Compound	Symmetry	Case	Functional	Remark	Result
InN₃ScY	I4mm	(100) in-plane biaxial strain of +1%	rev-vdW-DF2	-	hole conductivity effective mass (directional harmonic mean) 0.382 m_e
MoTe₄W	P3̄m1	(0001) in-plane biaxial strain of -0.8%	DFT-PBEsol	-	hole conductivity effective mass (directional harmonic mean) 0.571 m_e
Cl₆Cs₂NaY	P4/mmm	P = 8 GPa	DFT-r2SCAN	doubtful	hole conductivity effective mass (directional harmonic mean) 3.477 m_e
ZrPtS4	P2/m	-	DFT-PBEsol	-	hole conductivity effective mass (directional harmonic mean) 0.539 m_e
BMg₂O₆V	R3	under uniaxial strain of -4.5% in the [112̄0] direction	DFT-PBE	doubtful	hole conductivity effective mass (directional harmonic mean) 2.059 m_e
Hf₂S₇SeSn₂	Cm	(001) biaxial strain, ε∥ = +2%, ε⊥ = 0	DFT-PBEsol	doubtful: the gap is so narrow that the bands may be inverted	hole conductivity effective mass (directional harmonic mean) 0.718 m_e
PbSSeSn	Amm2	-	DFT (LDA)	-	hole conductivity effective mass (directional harmonic mean) 0.130 m_e
C₅HfSi₄	P3m1	-	GFN1-xTB (tight binding)	doubtful	hole conductivity effective mass (directional harmonic mean) 1.691 m_e
Cd4ZnHgTe6	Pm	+2.25% uniaxial strain along [010]	DFT-r2SCAN	-	hole conductivity effective mass (directional harmonic mean) 0.185 m_e; ΔE vs. the undeformed cell 2.107 meV per atom; applied uniaxial stress (σ > 0 for tension) 0.911 GPa
MgO₁₀Sn₄Zn	Amm2	-	DFT-PBE	doubtful	hole conductivity effective mass (directional harmonic mean) 1.629 m_e
O₅STi	Pnma	-	DFT-PBE	doubtful	hole conductivity effective mass (directional harmonic mean) 1.573 m_e
GeHfO₆Si	P2	-	DFT-r2SCAN	doubtful	hole conductivity effective mass (directional harmonic mean) 2.586 m_e
BaO₆SrTi₂	P4/mmm	-	DFT-r2SCAN	doubtful	hole conductivity effective mass (directional harmonic mean) 1.195 m_e
Al4TeSeS2	P3m1	+1% uniaxial strain along [11-20]	PBE+D3(BJ)	-	hole conductivity effective mass (directional harmonic mean) 0.303 m_e; ΔE vs. the undeformed cell 0.580 meV per atom; applied uniaxial stress (σ > 0 for tension) 0.836 GPa
GaInO₆Y₂	P6̄m2	-	DFT-PBEsol	-	hole conductivity effective mass (directional harmonic mean) 1.110 m_e
Al₂InP₃	Cm	-	DFT-PBE	-	hole conductivity effective mass (directional harmonic mean) 0.374 m_e